First-principles data

Compound  Space group  Functional  Remark  Result
RbLiO  P4/nmm  LDA  doubtful: it relaxed to a cell whose proportions differ from the given one's by over 8%  directional harmonic mean hole mass ⟨1/mh*⟩⁻¹ 1.338 m0
Rb₂SnCd₂Te₄ (rubidium tin cadmium telluride)  C2/m  MS0  doubtful  directional harmonic mean hole mass ⟨1/mh*⟩⁻¹ 0.735 m0
Cs2Li2MgZnS4  C222  PBEsol+D3(BJ)  -  directional harmonic mean hole mass ⟨1/mh*⟩⁻¹ 0.900 m0; Voigt–Reuss–Hill shear modulus 26.18 GPa; modulus of elasticity (Hill average) 63.66 GPa; maximum zone-centre phonon frequency ω_max of the modelled cell 495.0 1/cm; CsLiMgS₂–CsLiZnS₂ mixing energy (I4̄m2 endmembers as reference) 3.650 meV atom⁻¹; ν (Hill average) 0.216
ScSb₃S₆  R3̄  LDA  -  directional harmonic mean hole mass ⟨1/mh*⟩⁻¹ 0.629 m0
PtSeO₄  I4̄  PBEsol  doubtful  directional harmonic mean hole mass ⟨1/mh*⟩⁻¹ 2.663 m0
ordered Cd₀.₈Hg₀.₂S  I4̄  PBEsol  -  directional harmonic mean hole mass ⟨1/mh*⟩⁻¹ 0.213 m0; Voigt–Reuss–Hill shear modulus 17.30 GPa; modulus of elasticity (Hill average) 47.42 GPa; second-order elastic constant C11 79.69 GPa; second-order elastic constant C12 48.97 GPa
Rb₂PdH₂ (rubidium palladium hydride)  I4/mmm  TM  -  directional harmonic mean hole mass ⟨1/mh*⟩⁻¹ 1.757 m0
ScZn2SbO6  R3  r2SCAN  -  directional harmonic mean hole mass ⟨1/mh*⟩⁻¹ 3.385 m0
CaMg₂CdO₄ (calcium magnesium cadmium oxide)  Cmmm  r2SCAN  -  directional harmonic mean hole mass ⟨1/mh*⟩⁻¹ 0.939 m0; maximum zone-centre phonon frequency ω_max of the modelled cell 585.3 1/cm; Mg₃CdO₄–Ca₃CdO₄ mixing energy (Cmmm endmembers as reference) 108.9 meV atom⁻¹
LuScSi₂O₇  C2  r2SCAN  -  directional harmonic mean hole mass ⟨1/mh*⟩⁻¹ 3.094 m0
ordered BaS₀.₇₅Se₀.₂₅  Pm3̄m  r2SCAN  -  directional harmonic mean hole mass ⟨1/mh*⟩⁻¹ 0.584 m0
RbAlO2  I-42d  mBEEF  -  directional harmonic mean hole mass ⟨1/mh*⟩⁻¹ 1.933 m0
Cd₂Mg₄S₅Se  R3m  LDA  -  directional harmonic mean hole mass ⟨1/mh*⟩⁻¹ 0.530 m0
AgCN  P6mm  optB88-vdW  -  directional harmonic mean hole mass ⟨1/mh*⟩⁻¹ 1.418 m0; second-order elastic constant C11 27.01 GPa; second-order elastic constant C12 8.06 GPa; second-order elastic constant C13 5.90 GPa; second-order elastic constant C33 501.8 GPa
Li-Hf-Pt-Ga compound LiHfPtGa  F4̄3m  LDA  -  directional harmonic mean hole mass ⟨1/mh*⟩⁻¹ 0.640 m0
ordered GaP₀.₄As₀.₂Sb₀.₄  I4̄m2  PBEsol  doubtful: the gap is so narrow that the bands may be inverted  directional harmonic mean hole mass ⟨1/mh*⟩⁻¹ 0.071 m0
MgSn4SeTe4  I4mm  HISS  doubtful: the gap is so narrow that the bands may be inverted  directional harmonic mean hole mass ⟨1/mh*⟩⁻¹ 0.086 m0
TlRhF₆ (thallium rhodium fluoride)  R3̄  WC  doubtful  directional harmonic mean hole mass ⟨1/mh*⟩⁻¹ 5.710 m0
Na2ZnSnCl6  R3  LDA  -  directional harmonic mean hole mass ⟨1/mh*⟩⁻¹ 1.475 m0
AgGaP2Se5S  P1  r²SCAN+D3(BJ)  -  directional harmonic mean hole mass ⟨1/mh*⟩⁻¹ 0.706 m0; maximum zone-centre phonon frequency ω_max of the modelled cell 530.2 1/cm; AgGaP₂S₆–AgGaP₂Se₆ mixing energy (C2 endmembers as reference) 1.912 meV atom⁻¹
Ga3AlBAs5  R3m  TASK  -  directional harmonic mean hole mass ⟨1/mh*⟩⁻¹ 0.172 m0
Cu₂CdSiS₃Se  Cm  AK13  -  directional harmonic mean hole mass ⟨1/mh*⟩⁻¹ 0.797 m0
K₃TaSe₃S  Cm  PBEsol  -  directional harmonic mean hole mass ⟨1/mh*⟩⁻¹ 1.345 m0; Voigt–Reuss–Hill shear modulus 8.99 GPa; modulus of elasticity (Hill average) 23.25 GPa; ν (Hill average) 0.293; speed of sound (longitudinal, polycrystalline) 2.877 km/s
Mg2SrS3  P-3m1  r2SCAN  -  directional harmonic mean hole mass ⟨1/mh*⟩⁻¹ 0.517 m0